When Y₁₅GaGe₁₆O₅₆ (Cm, no. 8) is calculated with r2SCAN, the ρ_calc is 5.93 g/cm3, the decomposition energy (negative if stable) is 4 meV per atom and the E_coh is 6.04 eV/atom.
We ran r²SCAN+D4 on Ag₂IF·H₂O (P2₁, no. 4) and found that its modulus of elasticity in shear is 10 GPa and its Young's modulus is 27 GPa.
When scheelite strontium tungsten oxide (I4₁/a, no. 88) is calculated with HSE06, the computed Eg^dir is 6.06 eV.
We ran HSE06 on BaIn2P2 (P21/m) and found that its computed Eg^dir is 0.95 eV and its computed electronic band gap Eg with SOC included is 0.95 eV.
When MnCo2Al8 (Cmmm) is calculated with r2SCAN, the highest magnetic moment on any atom is 2.68 μ_B, the saturation magnetic polarisation Js is 0.19 T, the absolute DOS spin polarization at EF is 10 % and the lowest energy among non-FM spin configurations, referenced to FM is 7 meV per magnetic atom.
We ran r2SCAN on the (331) surface of platinum digermanide (PtGe₂) (Fm3̄m, no. 225) and found that its γ_surf is 0.8 J/m².
When BaSn3O4 (P-62c) is calculated with r2SCAN, the net magnetization is 0.0 Bohr magnetons per atom.
When TiGeO₃ (R3̄, no. 148) is calculated with r²SCAN+U+rVV10, the net magnetization is 0.0 Bohr magnetons per atom.
We ran r2SCAN on CuAlTeSe (Cc) and found that its r2SCAN electronic dielectric constant is 7.88.
We ran r2SCAN on FeCo₆Ga₃ (R3m, no. 160) and found that its highest magnetic moment on any atom is 2.99 μ_B, its saturation magnetic polarisation Js is 1.12 T, its absolute DOS spin polarization at EF is 46 % and its lowest energy among non-FM spin configurations, referenced to FM is 27 meV per magnetic atom.
We ran RPBE on the (201) surface of Hf2TaSi2 (P4/mbm) and found that its RPBE molecular adsorption energy of CO is -2.10 eV.
When LiZn₂GaS₄ (I4̄2m, no. 121) is calculated with HSE06, the formation enthalpy is -1.1 eV/atom.
We ran r2SCAN on LiHoO₂ (P2₁/c, no. 14) (remark: 4f levels left out) and found that its computed energy gap is 4.8 eV.
When MgCdSe2 (Pna21) is calculated with r2SCAN, the ρ_calc is 4.44 g/cm3, the decomposition energy (negative if stable) is 2 meV per atom and the E_coh is 3.08 eV/atom.
When Ca₃As₄ (Fdd2, no. 43) is calculated with DD-r²SCANH with spin-orbit coupling, the excess of the smallest direct bandgap over the fundamental bandgap at the DD-r2SCANH level is 0.29 eV.
We ran HSE06 on clinoenstatite-type magnesium metagermanate and found that its smallest HSE06 direct gap between the first and second conduction bands near the band edge (up to 5 eV) is 2.27 eV.
When D022 TiAl3 (I4/mmm) is calculated with a learned potential, at 300 K with vibrations, on a structure that the potential relaxed and DFT didn't, the vibrationally corrected equilibrium volume at room temperature (machine learning interatomic potential) is 15.92 Å³/atom.
When the (100) surface of yttrium monosilicate (Y₂SiO₅) (C2/c, no. 15) is calculated with r2SCAN, the electron affinity χ from a semilocal functional is 1.19 eV and the semilocal ionisation potential IP = E_vac − EV is 6.30 eV.
We ran r2SCAN on rock-salt scandium monobismuthide (Fm3̄m, no. 225) and found that its ρ_calc is 7.77 g/cm3, its E_coh is 3.99 eV/atom and its DOS(EF) is 0.153 per eV per atom.
When A-type dysprosium(III) oxide is calculated with derived from HSE06, and from the study of self-trapping (r²SCAN, with the carrier's self-interaction removed), with any spin-orbit correction (remark: 4f levels left out), the computed Eg (incl. any SOC shift) − STH level depth is 4.41 eV.
When β-tricalcium dinitride is calculated with HSE06, the computed energy gap is 1.7 eV. When Ca3N2 (α, anti-bixbyite, Ia-3) is measured, the band gap is 1.55 eV.
We ran RPA, on RPBE's structures on the (112) surface of MgZnS2 (P-4m2) (sites: 1) and found that its CO adsorption energy (RPA) is -0.41 eV.
When interstitial N in Sn5Te7 (C2/m) is calculated with r²SCAN+rVV10, the binding energy of a single interstitial N atom is -1.85 eV, the relaxation volume of one N interstitial is 9.3 Å^3 and the N-induced change in net cell magnetic moment (one atom added) is 0.00 μ_B.
When Sr₂ScMoO₆ (P2₁/c, no. 14) is calculated with HSE06, the computed Eg^dir is 1.29 eV.
We ran r²SCAN+rVV10 on Sn3GeTe4 (R3m) and found that its modulus of elasticity in shear is 23 GPa and its Young's modulus is 58 GPa.
We ran r2SCAN on B20 PtGa and found that its net magnetization is 0.0 Bohr magnetons per atom.
We ran r2SCAN on the NdMn₃V₄O₁₂ (321) surface (Im3̄, no. 204) and found that its γ_surf is 1.4 J/m².
We ran the study of a defect (r²SCAN+rVV10, against HSE06's band edges) on C at an interstitial site in Ge₂As₂Se₅ (P3̄m1, no. 164) and found that its energy of formation of the defect with the Fermi energy at the gap centre, in the growth limit that favours it is 2.07 eV and its interstitial E_f at EF = Eg/2 (elemental chemical potential) is 2.07 eV.
When Pb2MoO5 (C2/m) is calculated with HSE06, the computed Eg^dir is 3.99 eV.
We ran r²SCAN+rVV10 on CdBe₂Se₃ (Fdd2, no. 43) and found that its cell volume per atom is 20 Å³/atom.
We ran r2SCAN on Co₃Al₂Si (P4/mmm, no. 123) and found that its formation enthalpy is -0.5 eV/atom.
When Ti₂P₅O₁₆ (P2/c, no. 13) is calculated with r2SCAN (remark: the magnetic order is undecided), the net magnetization is 0.0 Bohr magnetons per atom.